Calculated properties

r2SCAN+rVV10//rev-vdW-DF2 run on Al(Me-amd)Cl2 on NiAl(110), mixed Al/Ni termination, Me-amd: N,N'-dimethylacetamidinate (remark: the same calculation in rev-vdW-DF2 missed its lab check on binding energies) finished: ΔG of adsorption at 200 °C and a pressure of 10 Pa, harmonic adsorbate model = -0.10 eV, ΔG of adsorption at 300 °C and a pressure of 10 Pa, harmonic adsorbate model = 0.21 eV, ΔG of adsorption at 400 °C and a pressure of 10 Pa, harmonic adsorbate model = 0.52 eV
rev-vdW-DF2 run on CH3I adsorbed on the W(110) surface (remark: this method missed its lab check on binding energies) finished: ΔG of adsorption at 200 °C and a pressure of 10 Pa, harmonic adsorbate model = -0.11 eV, ΔG of adsorption at 300 °C and a pressure of 10 Pa, harmonic adsorbate model = 0.12 eV, ΔG of adsorption at 400 °C and a pressure of 10 Pa, harmonic adsorbate model = 0.34 eV
rev-vdW-DF2 run on SiH2Br2 adsorbate on the Si termination of hexagonal MoSi2(10-11) (remark: this method missed its lab check on binding energies) finished: ΔG of adsorption at 200 °C and a pressure of 10 Pa, harmonic adsorbate model = 0.75 eV, ΔG of adsorption at 300 °C and a pressure of 10 Pa, harmonic adsorbate model = 0.99 eV, ΔG of adsorption at 400 °C and a pressure of 10 Pa, harmonic adsorbate model = 1.23 eV
optB88-vdW//rev-vdW-DF2 run on cyclo[CH2CH2CH2CH2CH2] adsorbed on Si-terminated TiSi(210) (axes b < c < a) (remark: the same calculation in rev-vdW-DF2 missed its lab check on binding energies) finished: ΔG of adsorption at 200 °C and a pressure of 10 Pa, harmonic adsorbate model = 0.53 eV, ΔG of adsorption at 300 °C and a pressure of 10 Pa, harmonic adsorbate model = 0.76 eV, ΔG of adsorption at 400 °C and a pressure of 10 Pa, harmonic adsorbate model = 0.99 eV
optB88-vdW//rev-vdW-DF2 run on SiF(CH3)3 adsorbed on the Mo(110) surface (remark: the same calculation in rev-vdW-DF2 missed its lab check on binding energies) finished: ΔG of adsorption at 200 °C and a pressure of 10 Pa, harmonic adsorbate model = 0.52 eV, ΔG of adsorption at 300 °C and a pressure of 10 Pa, harmonic adsorbate model = 0.75 eV, ΔG of adsorption at 400 °C and a pressure of 10 Pa, harmonic adsorbate model = 0.98 eV
rev-vdW-DF2 run on adsorbed CH3NCCH2 on Al/Sc-terminated Al3Sc(111) (remark: this method missed its lab check on binding energies) finished: ΔG of adsorption at 200 °C and a pressure of 10 Pa, harmonic adsorbate model = -1.11 eV, ΔG of adsorption at 300 °C and a pressure of 10 Pa, harmonic adsorbate model = -0.82 eV, ΔG of adsorption at 400 °C and a pressure of 10 Pa, harmonic adsorbate model = -0.53 eV
r2SCAN+rVV10//rev-vdW-DF2 run on adsorbed MoO2I on Si-terminated Mo5Si3(110) (remark: the same calculation in rev-vdW-DF2 missed its lab check on binding energies) finished: ΔG of adsorption at 200 °C and a pressure of 10 Pa, harmonic adsorbate model = -3.26 eV, ΔG of adsorption at 300 °C and a pressure of 10 Pa, harmonic adsorbate model = -2.94 eV, ΔG of adsorption at 400 °C and a pressure of 10 Pa, harmonic adsorbate model = -2.63 eV
optB88-vdW//rev-vdW-DF2 run on AlCpI2 adsorbed on Al-terminated Al3Ta(110) (remark: the same calculation in rev-vdW-DF2 missed its lab check on binding energies) finished: ΔG of adsorption at 200 °C and a pressure of 10 Pa, harmonic adsorbate model = -1.18 eV, ΔG of adsorption at 300 °C and a pressure of 10 Pa, harmonic adsorbate model = -0.89 eV, ΔG of adsorption at 400 °C and a pressure of 10 Pa, harmonic adsorbate model = -0.61 eV
r2SCAN+rVV10//rev-vdW-DF2 run on CH3F adsorbed on the Ru(0001) surface (remark: the same calculation in rev-vdW-DF2 missed its lab check on binding energies) finished: ΔG of adsorption at 200 °C and a pressure of 10 Pa, harmonic adsorbate model = 0.61 eV, ΔG of adsorption at 300 °C and a pressure of 10 Pa, harmonic adsorbate model = 0.80 eV, ΔG of adsorption at 400 °C and a pressure of 10 Pa, harmonic adsorbate model = 1.00 eV
r2SCAN+rVV10//rev-vdW-DF2 run on SiCl3OC(CH3)(CHC(CH3)(O)) on the Si-terminated IrSi(011) surface (b < a < c) (remark: the same calculation in rev-vdW-DF2 missed its lab check on binding energies; a lower, chelated state may have been missed) finished: ΔG of adsorption at 200 °C and a pressure of 10 Pa, harmonic adsorbate model = -1.03 eV, ΔG of adsorption at 300 °C and a pressure of 10 Pa, harmonic adsorbate model = -0.72 eV, ΔG of adsorption at 400 °C and a pressure of 10 Pa, harmonic adsorbate model = -0.41 eV
rev-vdW-DF2 run on BI3 adsorbed on the Cu(111) surface (remark: this method missed its lab check on binding energies; some starts fell apart, so it may be short-lived) finished: ΔG of adsorption at 200 °C and a pressure of 10 Pa, harmonic adsorbate model = -0.66 eV, ΔG of adsorption at 300 °C and a pressure of 10 Pa, harmonic adsorbate model = -0.41 eV, ΔG of adsorption at 400 °C and a pressure of 10 Pa, harmonic adsorbate model = -0.17 eV
rev-vdW-DF2 run on adsorbed CH3C(CH2)CH3 on Si-terminated Mo3Si(110) (remark: this method missed its lab check on binding energies) finished: ΔG of adsorption at 200 °C and a pressure of 10 Pa, harmonic adsorbate model = 0.61 eV, ΔG of adsorption at 300 °C and a pressure of 10 Pa, harmonic adsorbate model = 0.85 eV, ΔG of adsorption at 400 °C and a pressure of 10 Pa, harmonic adsorbate model = 1.08 eV
rev-vdW-DF2 run on SiCl3N(C(CH3)(NCH3))(CH3) on the Ni-terminated δ-Ni2Si(100) surface (b < a < c) (remark: this method missed its lab check on binding energies; a lower, chelated state may have been missed; some starts fell apart, so it may be short-lived) finished: ΔG of adsorption at 200 °C and a pressure of 10 Pa, harmonic adsorbate model = 0.09 eV, ΔG of adsorption at 300 °C and a pressure of 10 Pa, harmonic adsorbate model = 0.40 eV, ΔG of adsorption at 400 °C and a pressure of 10 Pa, harmonic adsorbate model = 0.71 eV
r2SCAN+rVV10//rev-vdW-DF2 run on SiClF3 adsorbed on Ru/Si-terminated CsCl-type RuSi(110) (remark: the same calculation in rev-vdW-DF2 missed its lab check on binding energies) finished: ΔG of adsorption at 200 °C and a pressure of 10 Pa, harmonic adsorbate model = 0.82 eV, ΔG of adsorption at 300 °C and a pressure of 10 Pa, harmonic adsorbate model = 1.05 eV, ΔG of adsorption at 400 °C and a pressure of 10 Pa, harmonic adsorbate model = 1.27 eV
optB88-vdW//rev-vdW-DF2 run on MoCl4 adsorbed on Mo/N-terminated β-Mo2N(001) (remark: the same calculation in rev-vdW-DF2 missed its lab check on binding energies) finished: ΔG of adsorption at 200 °C and a pressure of 10 Pa, harmonic adsorbate model = -4.50 eV, ΔG of adsorption at 300 °C and a pressure of 10 Pa, harmonic adsorbate model = -4.20 eV, ΔG of adsorption at 400 °C and a pressure of 10 Pa, harmonic adsorbate model = -3.90 eV
rev-vdW-DF2 run on AlH2(hfac) adsorbed on Al-terminated θ-CuAl2(001), hfac: hexafluoroacetylacetonate (remark: this method missed its lab check on binding energies) finished: ΔG of adsorption at 200 °C and a pressure of 10 Pa, harmonic adsorbate model = -1.23 eV, ΔG of adsorption at 300 °C and a pressure of 10 Pa, harmonic adsorbate model = -0.91 eV, ΔG of adsorption at 400 °C and a pressure of 10 Pa, harmonic adsorbate model = -0.61 eV
rev-vdW-DF2 run on SiH2Br2 adsorbed on Si-terminated t-WSi2(112) (remark: this method missed its lab check on binding energies) finished: ΔG of adsorption at 200 °C and a pressure of 10 Pa, harmonic adsorbate model = 0.77 eV, ΔG of adsorption at 300 °C and a pressure of 10 Pa, harmonic adsorbate model = 1.01 eV, ΔG of adsorption at 400 °C and a pressure of 10 Pa, harmonic adsorbate model = 1.25 eV
r2SCAN+rVV10//rev-vdW-DF2 run on SiHF3 adsorbed on Si-terminated PtSi(011) (axes b < a < c) (remark: the same calculation in rev-vdW-DF2 missed its lab check on binding energies) finished: ΔG of adsorption at 200 °C and a pressure of 10 Pa, harmonic adsorbate model = 0.83 eV, ΔG of adsorption at 300 °C and a pressure of 10 Pa, harmonic adsorbate model = 1.04 eV, ΔG of adsorption at 400 °C and a pressure of 10 Pa, harmonic adsorbate model = 1.25 eV
RPBE//rev-vdW-DF2 run on adsorbed AlH(N(CH3)2)2 on RhAl(110) (Al/Rh termination) (remark: the same calculation in rev-vdW-DF2 missed its lab check on binding energies) finished: ΔG of adsorption at 200 °C and a pressure of 10 Pa, harmonic adsorbate model = -0.32 eV, ΔG of adsorption at 300 °C and a pressure of 10 Pa, harmonic adsorbate model = -0.01 eV, ΔG of adsorption at 400 °C and a pressure of 10 Pa, harmonic adsorbate model = 0.29 eV
rev-vdW-DF2 run on CH3C(CH2)OH adsorbed on the Ir(211) surface (remark: this method missed its lab check on binding energies) finished: ΔG of adsorption at 200 °C and a pressure of 10 Pa, harmonic adsorbate model = -0.75 eV, ΔG of adsorption at 300 °C and a pressure of 10 Pa, harmonic adsorbate model = -0.47 eV, ΔG of adsorption at 400 °C and a pressure of 10 Pa, harmonic adsorbate model = -0.19 eV
rev-vdW-DF2 run on adsorbed Al(CH3)2I on Al-terminated Al3Ti(110) (remark: this method missed its lab check on binding energies; an adsorbate has partly split; some starts fell apart, so it may be short-lived) finished: ΔG of adsorption at 200 °C and a pressure of 10 Pa, harmonic adsorbate model = 0.05 eV, ΔG of adsorption at 300 °C and a pressure of 10 Pa, harmonic adsorbate model = 0.33 eV, ΔG of adsorption at 400 °C and a pressure of 10 Pa, harmonic adsorbate model = 0.60 eV
r2SCAN+rVV10//rev-vdW-DF2 run on SiCl2F2* on Si-terminated TiSi2(021) (C49 phase, cell with a < c < b) (remark: the same calculation in rev-vdW-DF2 missed its lab check on binding energies) finished: ΔG of adsorption at 200 °C and a pressure of 10 Pa, harmonic adsorbate model = 0.89 eV, ΔG of adsorption at 300 °C and a pressure of 10 Pa, harmonic adsorbate model = 1.13 eV, ΔG of adsorption at 400 °C and a pressure of 10 Pa, harmonic adsorbate model = 1.36 eV
rev-vdW-DF2 run on CH3Cl adsorbed on Al-terminated RuAl(100) (remark: this method missed its lab check on binding energies) finished: ΔG of adsorption at 200 °C and a pressure of 10 Pa, harmonic adsorbate model = 0.67 eV, ΔG of adsorption at 300 °C and a pressure of 10 Pa, harmonic adsorbate model = 0.87 eV, ΔG of adsorption at 400 °C and a pressure of 10 Pa, harmonic adsorbate model = 1.06 eV
optB88-vdW//rev-vdW-DF2 run on SiFI3 adsorbed on Co/Si-terminated CoSi(100) (remark: the same calculation in rev-vdW-DF2 missed its lab check on binding energies) finished: ΔG of adsorption at 200 °C and a pressure of 10 Pa, harmonic adsorbate model = -1.50 eV, ΔG of adsorption at 300 °C and a pressure of 10 Pa, harmonic adsorbate model = -1.23 eV, ΔG of adsorption at 400 °C and a pressure of 10 Pa, harmonic adsorbate model = -0.97 eV